Crystal, Space group, Case, Functional, Result
RuPd3Ge4, Pm, +3% biaxial strain in the (001) plane, r2SCAN meta-GGA, cell parameter a 5.977 angstrom; cell length b 3.447 angstrom; lattice parameter c 6.281 angstrom; mass density 9.121 g cm⁻³; average nearest-neighbor distance 2.495 angstrom; shortest bond length from Ru to its first coordination sphere 2.450 angstrom
ScSb3Se4Te2, -, 2D form, r2SCAN meta-GGA, cell parameter a 4.065 angstrom; cell length b 7.153 angstrom; average nearest-neighbor distance 2.785 angstrom; height difference Δz between the highest and lowest atoms 6.887 angstrom; shortest bond length from Se to its first coordination sphere 2.671 angstrom; longest Se bond length in the first coordination shell 3.242 angstrom
ScBiO3, "Cc, no. 9", +1.5% [001] uniaxial strain, GGA-PBEsol, cell parameter a 9.807 angstrom; cell length b 5.763 angstrom; lattice parameter c 10.17 angstrom; mass density 7.375 g cm⁻³; average nearest-neighbor distance 2.113 angstrom; shortest bond length from Bi to its first coordination sphere 2.201 angstrom
GeSn2Zn3O6, "P4mm, no. 99", 3 GPa, r2SCAN+rVV10, cell parameter a 3.781 angstrom; lattice parameter c 11.41 angstrom; mass density 6.128 g cm⁻³; average nearest-neighbor distance 2.031 angstrom; shortest bond length from Ge to its first coordination sphere 2.096 angstrom; longest Ge bond length in the first coordination shell 2.096 angstrom